Calculated properties

At the r2SCAN meta-GGA level, V_O defect in the interface region of a-HfO2 on a-SiO2, interface model 2 (2.6 Å into the amorphous HfO2 from interface 1, total charge 0, reaction: the O vacancy + H2 → 2 H on its cations) (remark: one path at one site in one model; the products have a lower arrangement; only H's modes are counted; not checked against measurements) shows a zero-point correction to the forward barrier (with hydrogen) of -0.061 eV, a zero-point correction to the forward barrier (with deuterium) of -0.043 eV, a zero-point correction to the reverse barrier (with hydrogen) of -0.011 eV, a zero-point correction to the reverse barrier (with deuterium) of -0.008 eV, a zero-point correction to the reaction energy (with hydrogen) of -0.049 eV and a zero-point correction to the reaction energy (with deuterium) of -0.035 eV.
According to r2SCAN+rVV10, one He atom in amorphous SiOₓ with x = 1.5 (modelled as Si44O66) (at one cell's bottleneck, in a ring of 7 Si and 7 O atoms, centred 2.3 Å from the nearest atom of the undisturbed glass, closest contact He to O 2.42 Å) (remark: the glass is a bond-switching model) has a length of the hop over the barrier of 4.9 Å, a largest net move of an atom of the glass in the hop over the barrier of 0.1 Å, a barrier of that single hop from its shallower side (at coarser settings) of 0.05 eV and a barrier of that single hop from its deeper side (at coarser settings) of 0.20 eV.
According to r2SCAN+rVV10, a 2-atom Zn cluster on bare tetragonal W2N(001), of the β-Mo2N type (unreacted with the surface) (remark: this method missed its lab check; the program warned about an electronic state; the slab's magnetism may be an artefact; the surface is metastable, as it has a lower form) has an energy of the heaped or upright form less the flat-lying form of 1.13 eV.
At the HISS level, F occupying the oxygen site in amorphous 10:1:1 In-Ga-Zn oxide (E_F at the CBM, chemical potentials referenced to ½F2 and ½O2) (remark: a learned potential made the glass; not checked against measurements; some sites trap no further electrons) shows a standard deviation over sites of the formation energy (charge +1) of 0.38 eV.
At the binary-encounter-Bethe (BEB) theory on G0W0 levels//ωB97X-D3(BJ) level, gaseous InO(OH) (name: hydroxooxoindium) (remark: not checked against measurements) shows a total electron-impact ionization cross section at 70 eV of 8.21 Å², a total electron-impact ionization cross section at 100 eV of 8.33 Å², a total electron-impact ionization cross section at 200 eV of 7.18 Å², a total electron-impact ionization cross section at 500 eV of 4.56 Å² and a total electron-impact ionization cross section at 1000 eV of 2.87 Å².
At the DFT (PBEsol) level, Cr at the Mo(110)/TiN(111) coincidence interface with Ti-terminated TiN (areal solute density 1/0.98 nm⁻², commensurate 14:13 surface cells, θ = 0.8°, ε(TiN) = 0.2%, -2.7%) (remark: the same calculation in r2SCAN missed its lab check; an idealized interface, with no sites tried inside the TiN) shows a Rice-Wang change in the work of separation per solute atom (negative if embrittling) (solute on the TiN fracture surface) of 1.04 eV.
At the r2SCAN+rVV10 level, a free-standing (101)-oriented anatase TiO2 film (I41/amd, 6 cation layers thick) (bare 2×1 supercell of 39 Å² with 1 Al substituting for Ti and 1 interstitial H, dopants in the surface cation layer) (remark: not checked against measurements) shows a mean change on doping in the bond vectors of cation layer 1 (counted from the face near the dopants) of 0.12 Å, a mean change on doping in the bond vectors of cation layer 2 (counted from the face near the dopants) of 0.05 Å, a mean change on doping in the bond vectors of cation layer 3 (counted from the face near the dopants) of 0.02 Å, a mean change on doping in the bond vectors of cation layer 4 (counted from the face near the dopants) of 0.01 Å, a mean change on doping in the bond vectors of cation layer 5 (counted from the face near the dopants) of 0.01 Å and a mean change on doping in the bond vectors of cation layer 6 (counted from the face near the dopants) of 0.00 Å.
According to r2SCAN meta-GGA, an O atom (neighbours Zn at 1.91 Å (which has 4 O), Zn at 1.92 Å (4 O), Zn at 1.99 Å (4 O), Zn at 2.05 Å (4 O); 3.51 Å from the defect) at an O vacancy holding one H (charge +1; as H on metal; the missing O was bonded to 1 Ga and 3 Zn; nearest metals Ga at 1.8 Å, Zn at 2.0 Å, Zn at 2.3 Å, Zn at 3.1 Å and Ga at 3.4 Å) in amorphous Ga-Zn-O with Ga:Zn = 1:2 (remark: not checked against measurements; a learned potential made the glass; includes a lasting rearrangement of the glass; without the cell's charged background, about 0.2 eV higher per unit of positive charge; with the core hole its sign may differ) has an initial-state O 1s binding-energy shift (relative to its element's mean in the defect-free film) of 0.00 eV and an initial-state O 1s binding-energy shift (relative to the same atom without the defect) of 0.87 eV.